extra H atom at an interstitial site near the amorphous Al2O3/amorphous Si3N4 interface, 2.3 Å from interface 2 in a-Si3N4, bonded to 1 N for q = +1 and to 1 Al + 1 Si for q = -1, EF at the VBM of a-Si3N4, relative to H2 molecules by HSE06 (remark: one site in one model; its depth differs with its charge; not checked against measurements) => defect formation energy in charge state -1 2.01 eV
CHOH on Ir(111) in the presence of preadsorbed acac (3.1 ligands/nm²), 1.61 nm² cell, acac: acetylacetonate by r²SCAN+rVV10//rev-vdW-DF2 (remark: the same calculation in rev-vdW-DF2 missed its lab check on clean surfaces; the layer rearranges into a lower form than its reference; the layer has a lower arrangement that the search missed; the search may have missed a lower arrangement of the layer) => energy of formation from CH4(g), H2O(g) and H2(g) 1.95 eV
Al-terminated NiAl(100) slab with adsorbed cyclo[C(CHCH2)CHCHCHCH] by r²SCAN+rVV10//rev-vdW-DF2 (remark: the same calculation in rev-vdW-DF2 missed its lab check) => reaction energy of formation from gaseous CH4 and gaseous H2 5.84 eV
oxygen interstitial (O_i) in amorphous In-Zn oxide with In:Zn = 1:3, at a site where it rests at charge 0 as a peroxide ion, with O bonded to Zn at 1.94 Å, Zn at 2.08 Å, Zn at 2.15 Å, and O bonded to Zn at 1.99 Å, Zn at 2.14 Å, Zn at 2.29 Å, Fermi level at the conduction band minimum, against ½O2 by r2SCAN (remark: a learned potential made the glass; not checked against measurements, and a related check on crystals missed; one site in one model; includes a lasting rearrangement of the glass) => formation energy in charge state -2 -0.15 eV
SiH3 adsorbed on Si-terminated PtSi(011) (axes b < a < c) precovered with 4.4 PF3 per nm², supercell area of 1.58 nm² by r²SCAN+rVV10//rev-vdW-DF2 (remark: the same calculation in rev-vdW-DF2 missed its lab check on clean surfaces; the layer rearranges into a lower form than its reference; an adsorbed state may be short-lived; the search may have missed a lower arrangement of the layer) => reaction energy of formation from gaseous SiH4 and gaseous H2 -1.02 eV, shift in adsorption energy vs. the clean surface (positive if weaker) 0.03 eV
PFO adsorbed on Co(0001) by RPBE//rev-vdW-DF2 (remark: the same calculation in rev-vdW-DF2 missed its lab check) => formation energy w.r.t. H2O(g) + PH3(g) + HF(g) + H2(g) -1.01 eV
interstitial O in amorphous In-Zn oxide (In:Zn = 1:1), at a site where it rests at charge 0 as a peroxide ion, with O bonded to Zn at 1.99 Å, Zn at 2.16 Å, In at 2.21 Å, and O bonded to Zn at 2.12 Å, Zn at 2.19 Å, In at 2.30 Å, Fermi level at the conduction band minimum, against ½O2 by HISS (remark: a learned potential made the glass; not checked against measurements, and a related check on crystals missed; a single hole may be bound too weakly; one site in one model; includes a lasting rearrangement of the glass) => formation energy in charge state -1 0.07 eV
As_Al substitutional defect near the Al2O3/In0.5Ga0.5As(001) interface (cation-terminated In0.5Ga0.5As face), 5.8 Å into the amorphous Al2O3 from interface 1, the upper cation-terminated (001) face of In0.5Ga0.5As against Al2O3, at a site bonded to 5 O, Fermi level at the VBM of In0.5Ga0.5As, against grey As and fcc Al by HSE06 (remark: one site in one model; includes a wider rearrangement of the stack; not converged with the cell's size; a hybrid's energy for a metal is a doubtful reference; not checked against measurements) => defect formation energy in charge state 0 5.17 eV
IrCl adsorbed on Si-terminated IrSi(011) (axes b < a < c) carrying 2.5 preadsorbed Cl per nm², supercell area of 1.57 nm² by r²SCAN+rVV10//rev-vdW-DF2 (remark: the same calculation in rev-vdW-DF2 missed its lab check on clean surfaces) => formation energy referenced to solid Ir and gas-phase HCl and H2 -0.17 eV, shift in adsorption energy vs. the clean surface (positive if weaker) 0.08 eV
adsorbed atomic H on Al-terminated RuAl(100) precovered with 22.3 × 10¹⁴ O atoms/cm², supercell area of 1.07 nm² by RPBE//rev-vdW-DF2 (remark: the same calculation in rev-vdW-DF2 missed its lab check on clean surfaces; the surface itself rearranges; may include a further rebuilding of the surface) => formation energy referenced to gas-phase H2 0.18 eV
NH2 on Mo(110) in the presence of preadsorbed acac (1.7 ligands/nm²), 1.75 nm² cell, acac: acetylacetonate by RPBE//rev-vdW-DF2 (remark: the same calculation in rev-vdW-DF2 missed its lab check on clean surfaces; the search may have missed a lower arrangement of the layer) => reaction energy of formation from gaseous NH3 and gaseous H2 -0.62 eV
interstitial H near the β-Ga2O3(-201)/a-Al2O3 interface, 5.0 Å into the β-Ga2O3 from interface 2, bonded to 1 O at charge +1, bonded to 2 Ga at charge -1, Fermi level at the VBM of β-Ga2O3, against H2 molecules by r2SCAN (remark: one site in one model; not checked against measurements) => defect formation energy in charge state +1 -2.14 eV, defect formation energy in charge state -1 4.54 eV
interstitial C near the interface of Al2O3 on 4H-SiC(0001), 4.4 Å into the amorphous Al2O3 from interface 2, the C face, (000-1), of 4H-SiC against Al2O3, bonded to 1 Al + 2 O at charge +2, bonded to 3 Al + 1 O at charge -2, Fermi level at the VBM of 4H-SiC, against graphite by HSE06 (remark: one site in one model; includes a wider rearrangement of the stack; not checked against measurements) => defect formation energy in charge state +2 1.25 eV, defect formation energy in charge state 0 4.26 eV, defect formation energy in charge state -1 6.11 eV
adsorbed atomic O on Si-terminated CoSi2(111) precovered with 9.9 × 10¹⁴ N atoms/cm², supercell area of 1.12 nm² by optB88-vdW//rev-vdW-DF2 (remark: the same calculation in rev-vdW-DF2 missed its lab check on clean surfaces; the surface itself rearranges; an adsorbed state may be short-lived; may include a further rebuilding of the surface) => reaction energy of formation from gaseous H2O and gaseous H2 -1.27 eV, shift in adsorption energy vs. the clean surface (positive if weaker) -1.03 eV
extra H atom at an interstitial site near the amorphous La2O3/amorphous HfO2 interface, 3.8 Å deep in amorphous HfO2 measured from interface 1, site bonded to 1 O for charge +1 and to 2 Hf + 2 La for charge -1, Fermi level at the VBM of amorphous La2O3, H2 molecules as reservoir by r2SCAN (remark: one site in one model; not checked against measurements) => defect formation energy in charge state 0 2.49 eV
O_i near the SiO2/4H-SiC interface, polar (0001) and (000-1) faces, 0.6 Å into the amorphous SiO2 from interface 2, the C face, (000-1), of 4H-SiC against SiO2, bonded to 2 Si at charge 0, bonded to 2 Si at charge -2, Fermi level at the VBM of 4H-SiC, against O2 molecules by HISS (remark: one site in one model; the defect moves or rebonds away from this site; not checked against measurements) => defect formation energy in charge state 0 -2.51 eV
Ge vacancy near the SiO2/Si0.75Ge0.25(110) interface (Si0.75Ge0.25 strained to Si), 4.6 Å into the Si0.75Ge0.25 from interface 2, at a site bonded to 4 Si, Fermi level at the VBM of Si0.75Ge0.25, against Ge by r2SCAN (remark: one site in one model; a nearby site is lower; a lower state of another sort isn't counted; not checked against measurements) => defect formation energy in charge state 0 3.58 eV
F on O's site in amorphous In-Ga-Zn oxide (In:Ga:Zn = 1:1:2), at an O site originally bonded to Zn at 1.93 Å, Zn at 2.01 Å, In at 2.08 Å, Zn at 2.11 Å, Fermi level at the conduction band minimum, against ½F2 and ½O2 by DD-PBE0 (remark: a learned potential made the glass; not checked against measurements; one site in one model; includes a lasting rearrangement of the glass) => formation energy in charge state +1 -0.56 eV
interstitial O in amorphous InGaZnO4 of low density (5.53 g/cm³), at a site where it rests at charge 0 as a peroxide ion, with O bonded to Zn at 2.00 Å, In at 2.16 Å, and O bonded to Zn at 2.06 Å, Zn at 2.11 Å, In at 2.28 Å, Fermi level at the conduction band minimum, against ½O2 by r2SCAN (remark: a learned potential made the glass; not checked against measurements, and a related check on crystals missed; one site in one model) => formation energy in charge state 0 0.64 eV
extra H atom at an interstitial site near the amorphous La2O3/amorphous SiO2 interface, d = 3.1 Å from interface 1 (a-La2O3 side), La_1O_1 neighbour shell at q = +1, La_3 at q = -1, EF = EV of a-La2O3, H2 molecule reservoir by HISS (remark: one site in one model; not checked against measurements) => defect formation energy in charge state +1 -3.60 eV, defect formation energy in charge state -1 4.09 eV
N_O in amorphous In-Ga oxide (In:Ga = 1:5), for EF at the conduction band minimum and ½N2 and ½O2 reservoirs, at the oxygen site formerly bound to gallium at 1.86 and 1.89 Å and indium at 2.08 Å by r2SCAN (remark: a learned potential made the glass; not checked against measurements, and a related check on crystals missed; one site in one model) => formation energy in charge state -1 3.80 eV
adsorbed Ta(CH3O)5(NH) species on the N-terminated (10-11) facet of ε-phase TaN by RPBE//rev-vdW-DF2 (remark: the same calculation in rev-vdW-DF2 missed its lab check) => formation energy with Ta(s), CH4(g), H2O(g), NH3(g) and H2(g) as reference species 1.12 eV
adsorbed SiHCl2 on tetragonal WSi2(112) (Si termination, 12.9 O/nm² preadsorbed), supercell area of 1.24 nm² by rev-vdW-DF2 (remark: this method missed its lab check on clean surfaces; the surface itself rearranges; may include a further rebuilding of the surface) => energy of formation from HCl(g), SiH4(g) and H2(g) -1.98 eV
Si-site vacancy close to the interface of a HfO2/SiO2 bilayer on Si(110), 2.7 Å into the Si from interface 4, the lower (110) face of Si against SiO2, at a site bonded to 4 Si, Fermi level at the VBM of Si, against Si by HSE06 (remark: one site in one model; a nearby site is lower; a lower state of another sort isn't counted; not checked against measurements) => defect formation energy in charge state 0 3.20 eV